DFT results

r²SCAN predicts that a substitutional indium impurity neighboring a substitutional sulfur impurity (In_Ge–S_Ge) in Ge (using measured cell parameters, net charge +1) (remark: such values missed their lab check; one k-point can split like atoms by about 0.3 eV) has an average change in germanium 2p binding energy from its perfect-crystal value for 3 atoms 3.1 Å from the defect center (initial-state approximation) of 1.01 eV, an average change in germanium 2p binding energy from its perfect-crystal value for 3 atoms 3.2 Å from the defect center (initial-state approximation) of -0.21 eV, an average change in germanium 2p binding energy from its perfect-crystal value for 5 atoms 4.2 Å from the defect center (initial-state approximation) of 0.31 eV, an average change in germanium 2p binding energy from its perfect-crystal value for 3 atoms 5.0 Å from the defect center (initial-state approximation) of 0.29 eV and an average change in germanium 2p binding energy from its perfect-crystal value for 3 atoms 5.1 Å from the defect center (initial-state approximation) of 0.09 eV.